rhombohedral CoNiCu2 in R-3m, (11-20)-oriented surface, film 6.2 angstroms in thickness / MACE-MPA-0 (machine-learned potential) / γ_surf: 2.0 J/m^2
tetragonal NaBeP in P4/nmm, (100)-oriented surface, film 13.1 angstroms in thickness / r2SCAN+D4 (remark: doubtful: it includes the strain energy of another functional's geometry) / γ_surf: 0.7 J/m^2
tetragonal K2CdSnS4 in I-4, (100)-oriented surface, film 7.2 angstroms in thickness / vdW-DF2 (remark: doubtful: it includes the strain energy of another functional's geometry) / γ_surf: 0.3 J/m^2
trigonal NaIrS2 in P-3m1, (11-20)-oriented surface, film 3.6 angstroms in thickness / SCAN+rVV10 (remark: doubtful: it includes the strain energy of another functional's geometry) / γ_surf: 1.1 J/m^2